{"compound": "AlTa2TiC2", "space_group": "P63/mmc", "method": "the Boltzmann equation for a metal (on r²SCAN's electron-phonon coupling, with PBEsol's spin-orbit correction)", "electron MFP at room temperature (r²SCAN, incl. SOC correction if any) [nm]": 10.6, "ρph(300 K) [μΩ-cm]": 20.21, "r2SCAN square-wire resistivity ρ (w = 8 nm, T = 300 K, any SOC correction included) [μΩ-cm]": 28.0, "Drude momentum relaxation time of electrons at room temperature in r2SCAN, with any spin-orbit coupling correction included [fs]": 17.3, "resistivity anisotropy ρ_max/ρ_min (r2SCAN, with any spin-orbit correction)": 3.67, "electrical resistivity due to phonon scattering at room temperature in the direction of highest conductivity (r²SCAN plus any spin-orbit coupling correction) [μΩ-cm]": 15.31}
{"compound": "Ga4CuPt", "space_group": "P4/mmm", "method": "the Boltzmann equation for a metal (on r²SCAN's electron-phonon coupling, with PBEsol's spin-orbit correction)", "electron MFP at room temperature (r²SCAN, incl. SOC correction if any) [nm]": 8.6, "ρph(300 K) [μΩ-cm]": 11.67, "r2SCAN square-wire resistivity ρ (w = 8 nm, T = 300 K, any SOC correction included) [μΩ-cm]": 21.6, "Drude momentum relaxation time of electrons at room temperature in r2SCAN, with any spin-orbit coupling correction included [fs]": 7.6, "resistivity anisotropy ρ_max/ρ_min (r2SCAN, with any spin-orbit correction)": 1.09, "electrical resistivity due to phonon scattering at room temperature in the direction of highest conductivity (r²SCAN plus any spin-orbit coupling correction) [μΩ-cm]": 11.34}
{"compound": "RuCoBaP2", "space_group": "I-4m2", "method": "phonons alone in r²SCAN, at 300 K", "electron MFP at room temperature (r²SCAN, incl. SOC correction if any) [nm]": 10.8, "ρph(300 K) [μΩ-cm]": 23.39}
{"compound": "Cd2PdLa", "space_group": "Cmcm", "method": "phonons alone in r²SCAN, at 300 K", "electron MFP at room temperature (r²SCAN, incl. SOC correction if any) [nm]": 7.5, "phonon-limited electrical resistivity at room temperature (r2SCAN, including any spin-orbit correction) [μΩ-cm]": 31.28}
{"compound": "SnSc3B", "space_group": "Pm-3m", "method": "the Boltzmann equation for a metal (on r²SCAN's electron-phonon coupling, with PBEsol's spin-orbit correction)", "electron MFP at room temperature (r²SCAN, incl. SOC correction if any) [nm]": 11.2, "phonon-limited electrical resistivity at room temperature (r2SCAN, including any spin-orbit correction) [μΩ-cm]": 59.28, "r2SCAN square-wire resistivity ρ (w = 8 nm, T = 300 K, any SOC correction included) [μΩ-cm]": 133.0, "Drude momentum relaxation time of electrons at room temperature in r2SCAN, with any spin-orbit coupling correction included [fs]": 36.6, "resistivity anisotropy ρ_max/ρ_min (r2SCAN, with any spin-orbit correction)": 1.00, "electrical resistivity due to phonon scattering at room temperature in the direction of highest conductivity (r²SCAN plus any spin-orbit coupling correction) [μΩ-cm]": 59.28}
{"compound": "hafnium indium carbide MAX phase", "method": "the Boltzmann equation for a metal (on r²SCAN's electron-phonon coupling, with PBEsol's spin-orbit correction)", "electron MFP at room temperature (r²SCAN, incl. SOC correction if any) [nm]": 15.6, "ρph(300 K) [μΩ-cm]": 12.99, "r2SCAN square-wire resistivity ρ (w = 8 nm, T = 300 K, any SOC correction included) [μΩ-cm]": 18.9, "Drude momentum relaxation time of electrons at room temperature in r2SCAN, with any spin-orbit coupling correction included [fs]": 22.3, "resistivity anisotropy ρ_max/ρ_min (r2SCAN, with any spin-orbit correction)": 5.84, "electrical resistivity due to phonon scattering at room temperature in the direction of highest conductivity (r²SCAN plus any spin-orbit coupling correction) [μΩ-cm]": 9.40, "measured": "resistivity 55 μΩ cm (211 MAX phase, 300 K)"}
{"compound": "Hf6N", "space_group": "P-31m", "method": "the Boltzmann equation for a metal (on r²SCAN's electron-phonon coupling, with PBEsol's spin-orbit correction)", "electron MFP at room temperature (r²SCAN, incl. SOC correction if any) [nm]": 3.3, "phonon-limited electrical resistivity at room temperature (r2SCAN, including any spin-orbit correction) [μΩ-cm]": 88.13, "r2SCAN square-wire resistivity ρ (w = 8 nm, T = 300 K, any SOC correction included) [μΩ-cm]": 73.5, "Drude momentum relaxation time of electrons at room temperature in r2SCAN, with any spin-orbit coupling correction included [fs]": 10.3, "ratio of the largest to the smallest principal resistivity": 1.98, "phonon-limited electrical resistivity at room temperature in the lowest-resistivity direction [μΩ-cm]": 59.04}
{"compound": "SnZrTe", "space_group": "P4/nmm", "method": "the Boltzmann equation for a metal (on r²SCAN's electron-phonon coupling, with PBEsol's spin-orbit correction)", "electron MFP at room temperature (r²SCAN, incl. SOC correction if any) [nm]": 14.0, "ρph(300 K) [μΩ-cm]": 37.16, "r2SCAN square-wire resistivity ρ (w = 8 nm, T = 300 K, any SOC correction included) [μΩ-cm]": 73.3, "Drude momentum relaxation time of electrons at room temperature in r2SCAN, with any spin-orbit coupling correction included [fs]": 35.9, "resistivity anisotropy ρ_max/ρ_min (r2SCAN, with any spin-orbit correction)": 9.20, "electrical resistivity due to phonon scattering at room temperature in the direction of highest conductivity (r²SCAN plus any spin-orbit coupling correction) [μΩ-cm]": 26.12}
{"compound": "Y6CN2", "space_group": "C2/m", "method": "phonons alone in r²SCAN, at 300 K", "electron MFP at room temperature (r²SCAN, incl. SOC correction if any) [nm]": 4.7, "ρph(300 K) [μΩ-cm]": 49.81}
{"compound": "Cu8As", "space_group": "I4/mmm", "method": "phonons alone in r²SCAN, at 300 K", "electron MFP at room temperature (r²SCAN, incl. SOC correction if any) [nm]": 11.1, "phonon-limited electrical resistivity at room temperature (r2SCAN, including any spin-orbit correction) [μΩ-cm]": 9.66}
{"compound": "Al7Pd2Th3", "space_group": "R-3m", "method": "the Boltzmann equation for a metal (on r²SCAN's electron-phonon coupling, with PBEsol's spin-orbit correction)", "electron MFP at room temperature (r²SCAN, incl. SOC correction if any) [nm]": 5.0, "ρph(300 K) [μΩ-cm]": 72.11, "r2SCAN square-wire resistivity ρ (w = 8 nm, T = 300 K, any SOC correction included) [μΩ-cm]": 99.3, "Drude momentum relaxation time of electrons at room temperature in r2SCAN, with any spin-orbit coupling correction included [fs]": 12.3, "resistivity anisotropy ρ_max/ρ_min (r2SCAN, with any spin-orbit correction)": 1.48, "electrical resistivity due to phonon scattering at room temperature in the direction of highest conductivity (r²SCAN plus any spin-orbit coupling correction) [μΩ-cm]": 64.34}
{"compound": "Nb5B6", "space_group": "Cmmm", "method": "phonons alone in r²SCAN, at 300 K", "electron MFP at room temperature (r²SCAN, incl. SOC correction if any) [nm]": 10.9, "ρph(300 K) [μΩ-cm]": 12.39}
{"compound": "La2Si3", "space_group": "Imm2", "method": "phonons alone in r²SCAN, at 300 K", "electron MFP at room temperature (r²SCAN, incl. SOC correction if any) [nm]": 5.9, "ρph(300 K) [μΩ-cm]": 93.86}
{"compound": "Y3As2Te", "space_group": "P-3m1", "method": "the Boltzmann equation for a metal (on r²SCAN's electron-phonon coupling, with PBEsol's spin-orbit correction)", "electron MFP at room temperature (r²SCAN, incl. SOC correction if any) [nm]": 15.3, "phonon-limited electrical resistivity at room temperature (r2SCAN, including any spin-orbit correction) [μΩ-cm]": 19.95, "r2SCAN square-wire resistivity ρ (w = 8 nm, T = 300 K, any SOC correction included) [μΩ-cm]": 41.7, "Drude momentum relaxation time of electrons at room temperature in r2SCAN, with any spin-orbit coupling correction included [fs]": 21.2, "resistivity anisotropy ρ_max/ρ_min (r2SCAN, with any spin-orbit correction)": 2.98, "electrical resistivity due to phonon scattering at room temperature in the direction of highest conductivity (r²SCAN plus any spin-orbit coupling correction) [μΩ-cm]": 15.53}
{"compound": "scandium digermanide", "space_group": "Cmcm", "method": "phonons alone in r²SCAN, at 300 K", "electron MFP at room temperature (r²SCAN, incl. SOC correction if any) [nm]": 6.9, "phonon-limited electrical resistivity at room temperature (r2SCAN, including any spin-orbit correction) [μΩ-cm]": 19.28}
{"compound": "Ni4NbP2", "space_group": "P42/mnm", "method": "phonons alone in r²SCAN, at 300 K", "electron MFP at room temperature (r²SCAN, incl. SOC correction if any) [nm]": 3.3, "ρph(300 K) [μΩ-cm]": 55.51}
{"compound": "Li2ZnSi", "space_group": "P63/mmc", "method": "phonons alone in r²SCAN, at 300 K", "electron MFP at room temperature (r²SCAN, incl. SOC correction if any) [nm]": 22.4, "phonon-limited electrical resistivity at room temperature (r2SCAN, including any spin-orbit correction) [μΩ-cm]": 19.99}
{"compound": "HfGe", "space_group": "Pnma", "method": "the Boltzmann equation for a metal (on r²SCAN's electron-phonon coupling, with PBEsol's spin-orbit correction)", "electron MFP at room temperature (r²SCAN, incl. SOC correction if any) [nm]": 15.8, "phonon-limited electrical resistivity at room temperature (r2SCAN, including any spin-orbit correction) [μΩ-cm]": 43.54, "r2SCAN square-wire resistivity ρ (w = 8 nm, T = 300 K, any SOC correction included) [μΩ-cm]": 107.0, "Drude relaxation time at room temperature [fs]": 32.8, "resistivity anisotropy ρ_max/ρ_min (r2SCAN, with any spin-orbit correction)": 1.19, "electrical resistivity due to phonon scattering at room temperature in the direction of highest conductivity (r²SCAN plus any spin-orbit coupling correction) [μΩ-cm]": 39.22}
{"compound": "Zr3ZnO", "space_group": "Cmcm", "method": "phonons alone in r²SCAN, at 300 K", "electron MFP at room temperature (r²SCAN, incl. SOC correction if any) [nm]": 3.0, "phonon-limited electrical resistivity at room temperature (r2SCAN, including any spin-orbit correction) [μΩ-cm]": 55.21}
{"compound": "titanium phosphide", "space_group": "P63/mmc", "method": "phonons alone in r²SCAN, at 300 K", "electron MFP at room temperature (r²SCAN, incl. SOC correction if any) [nm]": 8.5, "phonon-limited electrical resistivity at room temperature (r2SCAN, including any spin-orbit correction) [μΩ-cm]": 27.61}
{"compound": "SbTe5", "space_group": "P2/m", "method": "the Boltzmann equation for a metal (on r²SCAN's electron-phonon coupling, with PBEsol's spin-orbit correction)", "electron MFP at room temperature (r²SCAN, incl. SOC correction if any) [nm]": 5.9, "phonon-limited electrical resistivity at room temperature (r2SCAN, including any spin-orbit correction) [μΩ-cm]": 83.26, "r2SCAN square-wire resistivity ρ (w = 8 nm, T = 300 K, any SOC correction included) [μΩ-cm]": 117.3, "Drude momentum relaxation time of electrons at room temperature in r2SCAN, with any spin-orbit coupling correction included [fs]": 10.2, "ratio of the largest to the smallest principal resistivity": 1.48, "phonon-limited electrical resistivity at room temperature in the lowest-resistivity direction [μΩ-cm]": 72.26}
{"compound": "Al2Zn", "space_group": "P-3m1", "method": "phonons alone in r²SCAN, at 300 K", "electron MFP at room temperature (r²SCAN, incl. SOC correction if any) [nm]": 17.4, "phonon-limited electrical resistivity at room temperature (r2SCAN, including any spin-orbit correction) [μΩ-cm]": 3.73}
{"compound": "Pd5Cd3", "space_group": "I4/mmm", "method": "phonons alone in r²SCAN, at 300 K", "electron MFP at room temperature (r²SCAN, incl. SOC correction if any) [nm]": 37.6, "phonon-limited electrical resistivity at room temperature (r2SCAN, including any spin-orbit correction) [μΩ-cm]": 6.73}
{"compound": "CoLu2Ge6", "space_group": "Amm2", "method": "the Boltzmann equation for a metal (on r²SCAN's electron-phonon coupling, with PBEsol's spin-orbit correction)", "electron MFP at room temperature (r²SCAN, incl. SOC correction if any) [nm]": 4.2, "ρph(300 K) [μΩ-cm]": 49.42, "r2SCAN square-wire resistivity ρ (w = 8 nm, T = 300 K, any SOC correction included) [μΩ-cm]": 47.4, "Drude momentum relaxation time of electrons at room temperature in r2SCAN, with any spin-orbit coupling correction included [fs]": 6.3, "resistivity anisotropy ρ_max/ρ_min (r2SCAN, with any spin-orbit correction)": 4.08, "electrical resistivity due to phonon scattering at room temperature in the direction of highest conductivity (r²SCAN plus any spin-orbit coupling correction) [μΩ-cm]": 35.72}